Computed values

Hf3GeO8 in #65, 9 GPa | r²SCAN | lattice parameter along the a axis: 6.970 Å | unit cell dimension b: 9.851 Å | cell parameter along the c axis: 3.474 Å | crystallographic density D_x: 10.25 g/cm³ | ⟨d_NN⟩: 2.096 Å | shortest bond length from O to its first coordination sphere: 2.067 Å
In2AlAs2Sb in P3m1 | LDA | modulus of rigidity (Hill average): 27.23 GPa | aggregate Young's modulus Y (VRH): 70.75 GPa | elastic modulus C11: 97.22 GPa | elastic modulus C12: 41.61 GPa | elastic modulus C13: 34.38 GPa | elastic modulus C33: 112.8 GPa
GaLiBa2O4 in #123 | SevenNet-0 (machine-learned potential) | softest optical mode frequency at q = 0 (negative if unstable): 78.84 cm-1
Zr3Hf3CN5 in #10 | GGA-PBE | cell volume per atom: 12.1 Å³ per atom
W4SSe7 in #156 | PBE+D3(BJ) | cell volume per atom: 19.7 Å³ per atom
VInCs4P4 in #23, [010], [100] shear strain component = +4.5% | GGA-PBE | energy difference ΔE with respect to the unstrained lattice: 3.241 meV per atom | τ: 0.640 GPa
Hg3Sb in Pmmm | PET-OMat-S (machine-learned potential) (remark: doubtful: it relaxed to a cell whose proportions differ from the given one's by over 8%) | cell volume per atom: 27.2 Å³ per atom
Sn4Na9 in #63 | optB88-vdW (remark: doubtful: it includes the strain energy of another functional's geometry) | formation energy from the elements: -0.24 eV per atom